crystal & case & method & remark & result \\
\hline
dimerized Si(100)-(2×1) with one terminal Si-F bond per dimer atom & etch step (*O)(*Si)(*SiF)SiF + HF(g) → (*O)(*Si)SiF2 + *SiHF (HF breaking the Si-Si dimer bond; O inserted in one of its back bonds), cell area 1.18 nm² & transition-state theory on RPBE//r²SCAN+rVV10 & r2SCAN+rVV10 missed its lab check on barriers & common logarithm of the rate in s⁻¹ per empty site for crossing the barrier from the gas at 1 Torr and 25 °C -21.0; common logarithm of the rate in s⁻¹ per empty site for crossing the barrier from the gas at 1 Torr and 250 °C -10.6; common logarithm of the rate in s⁻¹ per empty site for crossing the barrier from the gas at 1 Torr and 600 °C -5.0 \\
amorphous SiO2 with 1.4 free OH per nm² & etch step (*O)3Si(OH) + HCl(g) → (*O)2SiCl(OH) + *OH (HCl breaking the Si-O back bond), at the Si that starts bonded to O at 1.62, O at 1.64, O at 1.64 and O at 1.66 Å, whose 1.66 Å bond breaks, 1.45 nm² cell & transition-state theory on rev-vdW-DF2//r²SCAN+rVV10 & r2SCAN+rVV10 missed its lab check on barriers; one patch of a glass that a learned potential made; one site of one small amorphous model; other bonds change too; the surface is metastable, as it has a lower form & common logarithm of the rate in s⁻¹ per empty site for crossing the barrier from the gas at 1 Torr and 25 °C -11.1; common logarithm of the rate in s⁻¹ per empty site for crossing the barrier from the gas at 1 Torr and 250 °C -5.5; common logarithm of the rate in s⁻¹ per empty site for crossing the barrier from the gas at 1 Torr and 600 °C -2.5; log10 of the rate constant in s⁻¹ for passage from the adsorbed state through the TS at 25 °C -8.3; log10 of the rate constant in s⁻¹ for passage from the adsorbed state through the TS at 250 °C 0.4; log10 of the rate constant in s⁻¹ for passage from the adsorbed state through the TS at 600 °C 5.0 \\